Calculated properties

DFT-r2SCAN predicts that the (11-20) surface of Hf2ZrC2N (P3m1) (4.9 Å film) has an average nearest-neighbour interatomic distance of 2.220 Å, a slab thickness d between the centres of the outermost atoms of 3.229 Å and a shortest nearest-neighbor distance of 2.149 Å.
DFT-r2SCAN gives the (112̄0) surface plane of rhombohedral BaSrPdGa (R3m) (4.4 Å thin film) an average nearest-neighbour interatomic distance of 2.772 Å, a slab thickness d between the centres of the outermost atoms of 2.579 Å and a shortest nearest-neighbor distance of 2.447 Å.
DFT-r2SCAN gives the (100) surface plane of tetragonal NbZnGa (P4/nmm) (5.5 Å thin film) an average nearest-neighbour interatomic distance of 2.568 Å, a slab thickness d between the centres of the outermost atoms of 4.368 Å and a shortest nearest-neighbor distance of 2.469 Å.
DFT-r2SCAN predicts that the (010) surface plane of triclinic BaVSn₂F₈ (P1̄) (5.5 Å thin film) has an average nearest-neighbour interatomic distance of 2.096 Å, a slab thickness d between the centres of the outermost atoms of 3.753 Å and a shortest nearest-neighbor distance of 1.988 Å.